Simulation summary

Co3 Ni2 Pd1 (space group #187), biaxial ε∥ = -1%, (11-20) plane
functional: PET-OMat-S (machine-learned potential)
volume: 11.6 Å³/atom

F6 Ni2 Sr1 (space group #162)
functional: PBEsol+DMFT
largest lasting moment of a d shell in the paramagnet: 1.933 μB
largest instantaneous moment of a d shell: 1.950 μB

alpha-B (space group R-3m), +1.5% uniaxial strain along [11-20]
functional: MACE-MPA-0 (machine-learned potential)
energy relative to the unstrained cell: 1.219 meV/atom
uniaxial stress, positive in tension: 3.574 GPa

Al2 Mg1 Zn2 (space group #139)
functional: r2SCAN+SOC
energy of formation: -0.02 eV/atom

Ga2 Hg1 La1 Pd1 (space group #119)
functional: DFT-LDA
energy of formation: -0.65 eV/atom

In1 La1 Sc2 (space group #123)
functional: DFT (PBEsol)
energy of formation: -0.25 eV/atom

ordered Hf0.5Ti0.5Nb4 (space group #65), biaxial ε∥ = +3%, (010) plane
functional: r2SCAN meta-GGA
remark: without LO-TO splitting
top optical phonon: 228 cm-1

F4 H2 In1 K1 (space group #97)
functional: HSE06 hybrid DFT
calculated smallest direct gap: 5.207 eV
hole mass (harmonic mean over directions): 0.972 m_e